{"formula": "antipolar Pbca phase of HfO2 with Mg and Mo substituted on 3.12% and 3.12% of the cation sites, respectively", "case": "no applied stress, one SQS realization with cell contents Hf30MgMoO64", "xc": "LDA", "remark": "not checked against measurements", "energy difference from the polar Pca2_1 phase, E − E(Pca2_1) [meV per formula unit]": -19.0}